Calculated properties

| Formula | Functional | Remark | Ead, free-atom reference (negative for exothermic adsorption) [eV] |
|---|---|---|---|
| single B atom adsorbed on Al(110) | r2SCAN+rVV10 | not checked against measurements | -5.585 |
| single Ag atom adsorbed on Cu(110) | DFT-PBEsol | the same calculation in r2SCAN+rVV10 missed its lab check on metal adatoms | -3.026 |